According to r²SCAN, decohesion between adjacent (111) planes in titanium(III) nitride (TiN) (Fm-3m) (cut between atomic planes 1.22 Å apart, with N outermost on one side and Ti on the other) (remark: r2SCAN probably overstates the clean faces' magnetism) has a rigid separation energy (at a rigid opening of 0.15 Å) of 0.245 J/m², a rigid separation energy (at a rigid opening of 0.3 Å) of 0.869 J/m², a rigid separation energy (at a rigid opening of 0.45 Å) of 1.731 J/m², a rigid separation energy (at a rigid opening of 0.6 Å) of 2.712 J/m², a rigid separation energy (at a rigid opening of 0.67 Å) of 3.186 J/m² and a rigid separation energy (at a rigid opening of 0.8 Å) of 4.062 J/m².

According to r²SCAN+rVV10, anatase-structured TiO2 ((100) film at -1% biaxial strain, space group Imma) (remark: not checked against measurements) has a share of O in the valence band edge of 0.97 and a share of Ti in the conduction band edge of 0.98.

At the LAK on r²SCAN geometries level, a Ga atom (bonded to 4 O; to 5 O without the defect; 3.90 Å from the defect) at interstitial H (charge -1; as H on metal; nearest metals Ga at 1.7 Å, In at 2.3 Å, Ga at 2.5 Å, In at 2.8 Å and In at 3.1 Å) in amorphous In-Ga oxide (In:Ga = 1:5) (remark: such values missed their lab check; a learned potential made the glass; usually not the lowest form at this charge) shows a quadrupole coupling C_Q of ⁷¹Ga of -27.9 MHz.

At the r²SCAN+rVV10//rev-vdW-DF2 level, cyclic CCCHCHCHCH adsorbed on the Mo(110) surface (remark: the same calculation in rev-vdW-DF2 missed its lab check) shows a formation energy (against CH4(g) and H2(g)) of 5.79 eV.

According to r²SCAN+rVV10, SnS2 on HfS2 (antiparallel heterobilayer, AbC BaC stacking) (sites lettered from the bottom, anions in capitals, strained to a common lattice) (remark: not checked against measurements) has an energy relative to AbC AcB stacking of 9.74 meV per unit cell, an interlayer spacing between the facing atomic planes of 3.123 Å, an electrostatic potential step (vacuum above minus below) of -33.7 mV, an interlayer shear mode of rigid layers of 13.9 cm-1, an interlayer breathing mode of rigid layers of 31.0 cm-1 and an electron transfer from the lower layer to the upper of 1.19 ×10¹² cm⁻².

At the transition-state theory on optB88-vdW//r²SCAN+rVV10 level, the reaction HfCpCl3 → C5H4Cl3Hf* + H* (by C-H scission; HfCpCl3 = trichloro(cyclopentadienyl)hafnium) on clean W(110) surface (1.13 nm² cell, gas at 10 Pa) (remark: r2SCAN+rVV10 missed its lab check on sticking probabilities; a lower path may exist; the adsorbed molecule has a nearly broken bond; with estimated vibrations) shows a log10 of the net rate per site in s⁻¹, ignoring competing reactions (150 °C) of 4.1, a log10 of the net rate per site in s⁻¹, ignoring competing reactions (250 °C) of 4.1, a log10 of the net rate per site in s⁻¹, ignoring competing reactions (350 °C) of 4.1 and a log10 of the net rate per site in s⁻¹, ignoring competing reactions (450 °C) of 4.0.

According to rev-vdW-DF2, Ni(CH3CH(CH3)NCHCHNC(CH3)CH3)(iPr-dad) adsorbed on Al/Ni-terminated NiAl(110) (iPr-dad: 1,4-diisopropyl-1,4-diazabutadiene) has a net Bader charge on the adsorbate of -2.08 e, a work function change on adsorption (one adsorbate per 1.64 nm²) of -1.55 eV and a highest harmonic wavenumber of the adsorbate of 3021 cm-1.

At the HSE06 on r²SCAN+rVV10 geometries level, polar o-HfO2 with 3.12% of the cations replaced by Sr and 1.56% of the O sites left vacant as compensation (clamped to the polar phase's (111) plane at -3% biaxial strain, in its own lowest orientation, one quasi-random Hf31SrO63 cell) (remark: not checked against measurements) shows an energy relative to the polar Pca21 film of -0.6 meV per formula unit.

According to HISS, the P_Al defect in alpha-aluminum(III) oxide (net spin 1 μB at charge -1 and 0 μB at charge -2) has a mass-weighted displacement ΔQ between the charge states (-1/-2) of 3.76 amu^½ Å and a largest displacement of an atom between the charge states (-1/-2) of 0.53 Å.

At the transition-state theory on r²SCAN+rVV10 level, the reaction [C2H3O2]* + Mo(cht)(CO)3 → [C2H3O2]Mo(cht)(CO)2* + CO (Mo(cht)(CO)3 = tricarbonyl(cycloheptatriene)molybdenum) at a full inhibitor layer of acetic acid (bound by AcOH + NH2* → C2H3O2* + NH3; 4.3 per nm²) on amorphous Si3N4 with 4.3 NH2 and 4.3 NH per nm² (1.16 nm² cell, gas at 10 Pa) (remark: not checked against measurements; an unconfirmed saddle; its edge-sharing tetrahedra may be unusually reactive; one patch of a glass that a learned potential made; the slab has a lower form; with estimated vibrations) shows a log10 of the net rate per site in s⁻¹, ignoring competing reactions (150 °C) of -13.2, a log10 of the net rate per site in s⁻¹, ignoring competing reactions (250 °C) of -10.9 and a log10 of the net rate per site in s⁻¹, ignoring competing reactions (350 °C) of -9.3.

According to HSE06 on r²SCAN geometries, a Ga atom (bonded to 4 O; 2.59 Å from the defect) at an O vacancy holding two H (charge +2; as one H on metal and a hydroxyl; the missing O was bonded to 1 In, 1 Ga and 2 Zn; nearest metals In at 2.0 Å, Zn at 2.2 Å, Zn at 2.4 Å, Ga at 2.6 Å and Zn at 3.5 Å) in amorphous In-Ga-Zn oxide (In:Ga:Zn = 1:1:2) (remark: such values missed their lab check; a learned potential made the glass; includes a lasting rearrangement of the glass) has a quadrupole coupling C_Q of ⁷¹Ga of 25.6 MHz.

At the r²SCAN+rVV10 level, a free-standing (100) slab of nonpolar orthorhombic (Pbcn) ZrO2 with 6 cation layers (indexed on a 5.0 × 5.6 × 5.2 Å cell, in-plane lattice relaxed, with areas as cut, bare) (remark: not checked against measurements; the Pbcn crystal isn't quite a minimum; the film left that phase as it relaxed, and what it became depends on the search) shows an effective coordination number in cation layer 1 (counted from the face with the higher vacuum level) of 5.1, an effective coordination number in cation layer 2 (counted from the face with the higher vacuum level) of 6.0, an effective coordination number in cation layer 3 (counted from the face with the higher vacuum level) of 6.8, an effective coordination number in cation layer 4 (counted from the face with the higher vacuum level) of 6.8, an effective coordination number in cation layer 5 (counted from the face with the higher vacuum level) of 6.8 and an effective coordination number in cation layer 6 (counted from the face with the higher vacuum level) of 5.4.

According to transition-state theory on optB88-vdW//r²SCAN+rVV10, the reaction [C5H5N]* + Ru(PhEt)(Et-chd) → [C5H5N]Ru(PhEt)* + Et-chd (Ru(PhEt)(Et-chd) = (1-ethyl-1,4-cyclohexadiene)(ethylbenzene)ruthenium) at a full inhibitor layer of pyridine (bound by pyridine → pyridine*; 2.5 per nm²), less one molecule per cell, on clean Ru(0001) surface (1.57 nm² cell, gas at 10 Pa) (remark: not checked against measurements; a spectator ligand has slipped on or left its metal; from a constrained structure, not a true saddle; its electronic state is in doubt; with estimated vibrations) has a log10 of the net rate per site in s⁻¹, ignoring competing reactions (150 °C) of -9.0, a log10 of the net rate per site in s⁻¹, ignoring competing reactions (250 °C) of -6.2 and a log10 of the net rate per site in s⁻¹, ignoring competing reactions (350 °C) of -5.4.

According to HSE06 on r²SCAN geometries, InP (F-43m) with S on 3.12% of the P sites (6.1×10²⁰ cm⁻³) (periodic array of neutral dopants, at the undoped r2SCAN+rVV10 lattice, no spin-orbit coupling) (remark: not checked against measurements; the Fermi level is uncertain; the sampled k-points may miss some valleys) has a Fermi level above the conduction band edge of 1.041 eV.

At the r²SCAN level, a Hf_Al-O_N pair in wurtzite aluminium nitride (in its lowest form at each charge) (remark: not checked against measurements) shows a transition level above valence band (+1/0) of 3.73 eV, a pressure coefficient of the transition level's height above the valence band (+1/0) of 22 meV/GPa and a pressure coefficient of the transition level's depth below the conduction band (+1/0) of 20 meV/GPa.

At the PBE0-D3(BJ)/SMD//B3LYP-D4 level, NH3-mediated Si–O bond hydrolysis in Si(OH)3–OSi(OH)3 (SiO2 cluster model) in water (3 further explicit waters, etchant at 1 mol/L, associative path) (remark: this method missed its lab check; the change with temperature is unreliable) shows a log10 of the Eyring rate per bond in s⁻¹ (80 °C, 1 mol/L of etchant) of 3.5.

According to DD-PBE0 on HSE06 geometries, the Cu_Si defect in α-quartz silicon(IV) oxide (P3221) (charge -2, spin 1/2, about C2 symmetry, nucleus: Cu with 4 O at 1.87 to 1.93 Å, part of the defect and with the most spin) has a net spin on the atom (in its Voronoi cell) of 0.880 electrons.

According to HSE06 on r²SCAN geometries, an O atom (bonded to 1 In and 3 Zn; 3.67 Å from the defect) at an O vacancy holding one H (charge +1; as H on metal; the missing O was bonded to 2 Ga and 1 Zn; nearest metals Zn at 2.0 Å, Ga at 2.5 Å, Ga at 3.3 Å, In at 3.6 Å and In at 3.7 Å) in underdense amorphous InGaZnO4 of density 4.75 g/cm³ (remark: such values missed their lab check; a learned potential made the glass; includes a lasting rearrangement of the glass) has a quadrupole coupling C_Q of ¹⁷O of -3.24 MHz.

At the HSE level, the Ag_In defect in cubic diindium trioxide (on the 24d site with 6 O neighbours at a mean 2.19 Å) shows a lowest stable charge of -1 e.

According to LAK on r²SCAN geometries, a Zn atom (neighbours O at 1.95, 2.00, 2.05 and 2.07 Å; nearest metal Zn at 2.74 Å; 3.98 Å from the defect) at an O vacancy (charge +1; the missing O was bonded to 4 Zn; nearest metals Zn at 1.8 Å, Zn at 2.1 Å, Zn at 2.3 Å, Zn at 2.5 Å and Zn at 3.4 Å) in gallium zinc oxide (amorphous, 1 Ga per 5 Zn) (remark: a learned potential made the glass; this form is never the stable one in HSE06) has a net s spin on the atom (in its PAW sphere) of 0.003 electrons, a net p spin on the atom (in its PAW sphere) of 0.002 electrons and a net d spin on the atom (in its PAW sphere) of 0.001 electrons.

According to r²SCAN+SOC, Hf2PbC (P63/mmc) (remark: not checked against measurements) has a ballistic conductance per area (across the (0001) plane) of 0.194 ×10¹⁵ S/m², a ballistic conductance per area (across the (10-10) plane) of 0.632 ×10¹⁵ S/m², a ballistic conductance per area (across the (11-20) plane) of 0.638 ×10¹⁵ S/m², a ballistic conductance per area (across the (10-11) plane) of 0.624 ×10¹⁵ S/m² and a ballistic conductance per area (mean over all planes) of 0.527 ×10¹⁵ S/m².

According to DD-RSH-CAM, the Ru_i defect in zincblende gallium monophosphide (remark: a lower state may be missing; less sure for a partly filled d or f shell; this method missed its lab check) has a transition level above valence band (+2/+1) of 0.48 eV, a transition level below conduction band (+2/+1) of 1.83 eV, a transition level above valence band (+1/0) of 0.93 eV and a transition level below conduction band (+1/0) of 1.38 eV.

According to HSE, N on Si's site next to Zn on Si's site in diamond cubic Si (Fd-3m) (charge 0, spin 1/2, about Cs symmetry, nucleus: Si with 3 Si at 2.33 to 2.36 Å and 1 Zn at 2.39 Å, 3.87 Å from the atom with the most spin) (remark: rough, as it's sensitive to the k-mesh; the isotropic part lacks core polarization) has a principal ²⁹Si hyperfine value (smallest in size) of 10.5 MHz, a principal ²⁹Si hyperfine value (middle in size) of 13.5 MHz and a principal ²⁹Si hyperfine value (largest in size) of 14.5 MHz.

According to r²SCAN+SOC, PtSbS (P213) (r2SCAN structure) has a mean Fermi velocity of 3.88 ×10⁵ m/s.

According to scalar-relativistic r²SCAN, a single gas-phase pair of neutral Be and W atoms (lowest electronic state found, spin-unrestricted) has a net number of unpaired spins (0.15 Å apart) of 2, a net number of unpaired spins (0.2 Å apart) of 2, a net number of unpaired spins (0.4 Å apart) of 2, a net number of unpaired spins (0.45 Å apart) of 2, a net number of unpaired spins (0.5 Å apart) of 2 and a net number of unpaired spins (0.6 Å apart) of 2.

According to PBEsol ΔSCF on r²SCAN geometries, an O atom (bonded to 1 Al at 1.82 Å, 1 W at 2.13 Å and 1 Zr at 2.18 Å; bonded to the added Al; 2.0 Å into the orthorhombic Hf0.5Zr0.5O2 from the electrode's outer plane that the polarization points towards) at Al on Zr's site (3.1 Å into the orthorhombic Hf0.5Zr0.5O2 from the electrode's outer plane that the polarization points towards) in a stack of orthorhombic Hf0.5Zr0.5O2 film between (001)-oriented tungsten electrodes, with 6.0 extra oxygen atoms per square nanometer (remark: atoms' shifts narrowly missed their lab check; one small model of the interface; the stack has a lower, rebuilt form) has a core-level O 1s binding-energy shift (relative to the same atom without the defect) of -0.18 eV, an initial-state part of the O 1s shift (relative to the same atom without the defect) of -0.38 eV and a final-state (screening) part of the O 1s shift (relative to the same atom without the defect) of 0.20 eV.

At the r²SCAN+rVV10//rev-vdW-DF2 level, the reaction CN* → C* + N* on Si-terminated PtSi(011) (axes b < a < c) (remark: the same calculation in rev-vdW-DF2 missed its lab check; the surface itself rearranges; a much lower path may exist) shows an activation barrier from the adsorbed reactant of 3.88 eV.

According to ωB97X-D3(BJ), gas-phase ligand exchange between Ta(CH3O)5 and AlH3 to form TaH(CH3O)4 and AlH2(CH3O) has a Ta-H distance (new bond in the first product) of 1.79 Å, a Ta-H Mayer bond order (new bond in the first product) of 0.98, a Hirshfeld charge on the Ta in the first product of 0.78 e, a Al-O distance (new bond in the second product) of 1.69 Å, a Al-O Mayer bond order (new bond in the second product) of 1.17 and a Hirshfeld charge on the Al in the second product of 0.56 e.

At the r²SCAN+rVV10//rev-vdW-DF2 level, H atom transfer from adsorbed CH2CH to the Si-terminated CoSi2(111) surface, leaving CH2C* (remark: the same calculation in rev-vdW-DF2 missed its lab check) shows an activation barrier from the adsorbed reactant of 1.29 eV.

According to HISS, near-interfacial V_O in an amorphous HfO2/InGaZn4O7 bilayer, both layers amorphous (6.7 Å into the amorphous InGaZn4O7 from interface 1) (remark: one site in one model; one charge is only metastable; the glass itself may hold the carrier; a lower structure may be missing; the same calculation in HSE06 missed its lab check) has a transition level above valence band of amorphous InGaZn4O7 (+2/0) of 3.54 eV.

According to HSE06-D3(BJ)//r²SCAN+rVV10, the reaction Ni(C2H5)* + Cl* → Ni vacancy + NiCl(C2H5)(g) at a top Ni atom (originally bonded to 5 Cl) on NiCl2(10-14) (1.44 nm² cell) (remark: not checked against measurements; another spin state is close in energy) has a desorption energy of the etch product of 2.68 eV.

According to r²SCAN, a Ga atom (bonded to 5 O at 1.85 to 2.02 Å) in Ga2O3 in the amorphous phase (defect-free, quenched sample 1) (remark: such values missed their lab check; a learned potential made the glass) has a quadrupole coupling C_Q of ⁷¹Ga of -24.3 MHz and a field-gradient asymmetry η of 0.28.